{"formula": "cubic SrTiO3(110) with a trigonal BaMg2As2(0001) overlayer", "xc": "r2SCAN+rVV10 with HSE06 band edges", "valence offset (film less substrate) [eV]": 3.02, "conduction offset (film less substrate) [eV]": 1.26}
{"formula": "hexagonal TaSi2(10-10) on a cubic SrTiO3(110) substrate", "xc": "r2SCAN+rVV10", "remark": "this method failed a lab check: work of separation", "work of separation [J/m²]": 1.95}
{"formula": "K2HfO3", "sg": "No. 62", "xc": "PBEsol", "energy of formation [eV per atom]": -2.54}
{"formula": "tetragonal Sn(100) on a tetragonal ZnGeAs2(101) substrate", "xc": "r2SCAN+rVV10", "shortest distance across [Å]": 2.64, "interface dipole [eV]": -0.870}
{"formula": "cubic TaN(100) on a trigonal Ta2C(0001) substrate", "xc": "r2SCAN+rVV10", "work of separation [J/m²]": 3.96, "shortest distance across [Å]": 2.34, "contact potential [eV]": -1.97}
{"formula": "hexagonal V2AlC(0001) on a hexagonal AgCoO2(0001) substrate", "xc": "r2SCAN+rVV10", "remark": "this method failed a lab check: work of separation", "work of separation [J/m²]": 2.88}
{"formula": "P213 CoSi(110) on R3c Ag3AsS3(11-20)", "xc": "r2SCAN+rVV10", "remark": "this method failed a lab check: work of separation", "work of separation [J/m²]": 1.35}
{"formula": "Cmc21 Bi2GeO5(100) on P63mc ZnO(11-20)", "xc": "r2SCAN+rVV10", "work of separation [J/m²]": 2.13, "shortest distance across [Å]": 1.96, "interface dipole [eV]": 0.219}
{"formula": "tetragonal Sn(100)/monoclinic Ta2O5(100) stack", "xc": "r2SCAN+rVV10 with HSE06 band edges", "remark": "this method failed a lab check: a barrier's change between two metals on one substrate", "electron barrier [eV]": 0.298, "hole barrier [eV]": 4.39}
{"formula": "hexagonal MoSe2(0001) with a monoclinic XeF4(11-1) overlayer, coincidence cell 2", "xc": "r2SCAN+rVV10 with HSE06 band edges", "valence offset (film less substrate) [eV]": -3.96, "conduction offset (film less substrate) [eV]": -0.717}
{"formula": "CF/Bi2Se3 bilayer", "xc": "r2SCAN+rVV10", "binding energy [meV/Å²]": 12.1, "spacing [Å]": 2.97, "interface dipole [eV]": -0.0638}
{"formula": "hexagonal La(0001) on a trigonal GaPO4(0001) substrate", "xc": "r2SCAN+rVV10", "shortest distance across [Å]": 2.32, "interface dipole [eV]": -0.222}